Simulation summary

the gas-phase dissociation GaMe(NH2)2⁺ → GaMe(NH2) + NH2⁺ was studied in ωB97M-V//ωB97X-D3(BJ) (remark: not checked against measurements), where its 0 K dissociation energy equals 6.33 eV.
the gas-phase dissociation ZnH(SMe)⁻ → Zn(SMe)⁻ + H was studied in ωB97M-V//ωB97X-D3(BJ) (remark: not checked against measurements), where its 0 K dissociation energy equals 1.77 eV.
Within ωB97M-V//ωB97X-D3(BJ), the gas-phase dissociation Ru(C2Me2)(CO)4⁺ → Ru(CO)4⁺ + MeC≡CMe (C2Me2: 2-butyne) (remark: not checked against measurements; far from the other functionals) is found to have a 0 K dissociation energy of 1.24 eV.
Within ωB97M-V//ωB97X-D3(BJ), the gas-phase dissociation SiMeBr⁻ → SiMe⁻ + Br (remark: not checked against measurements) is found to have a 0 K dissociation energy of 4.04 eV.
Within ωB97M-V//ωB97X-D3(BJ), the gas-phase dissociation Pt(MeCp)Me⁻ (rearranged) → PtMe + MeCp⁻ (remark: not checked against measurements) is found to have a 0 K dissociation energy of 2.19 eV.
CrO2Cl(NH2)⁻(g) → CrO2(NH2)(g) + Cl⁻(g) was studied in ωB97M-V//ωB97X-D3(BJ) (remark: not checked against measurements; unsure, as CCSD(T) disagrees; the double hybrid and the other functionals disagree), where its 0 K dissociation energy equals 2.45 eV.
the gas-phase dissociation In(O2CH)2⁺ → In(O2CH) + O2CH⁺ (rearranged) was studied in ωB97M-V//ωB97X-D3(BJ) (remark: not checked against measurements), where its 0 K dissociation energy equals 2.23 eV.
the CrCl + Cl⁺ dissociation channel of isolated CrCl2⁺ was studied in ωB97M-V//ωB97X-D3(BJ) (remark: not checked against measurements), where its 0 K dissociation energy equals 6.98 eV.
Within ωB97M-V//ωB97X-D3(BJ), the gas-phase dissociation Ga(vinyl)⁻ → Ga + C2H3⁻ (remark: not checked against measurements; more diffuse functions might bind the anion more; the ion is at best metastable) is found to have a 0 K dissociation energy of 2.33 eV.
Within ωB97M-V//ωB97X-D3(BJ), HfClBr⁺ formation from gaseous HfCl2Br⁺ by neutral loss of Cl (remark: not checked against measurements) is found to have a 0 K dissociation energy of 4.94 eV.
GeFBr⁻ formation by gas-phase elimination of atomic F from GeF2Br⁻ was studied in ωB97M-V//ωB97X-D3(BJ) (remark: not checked against measurements), where its 0 K dissociation energy equals 5.69 eV.
Within ωB97M-V//ωB97X-D3(BJ), the gas-phase dissociation SiF3Cl⁺ → SiF2Cl + F⁺ (remark: not checked against measurements) is found to have a 0 K dissociation energy of 11.77 eV.